DFT results

According to PET-MAD-S 1.6 (machine-learned potential), InGa2Sb3 (space group #119) has a lowest Γ-point phonon frequency excluding acoustic modes (imaginary reported as negative) of 48.34 cm-1. According to PBE, AgIn2(10-11) surface (space group #164) (13.4 Å film) has a calculated band-gap energy of 0.00 eV. When bulk AgIn2 (C16, I4/mcm) is measured, the band gap is 0 eV (a metal, no gap).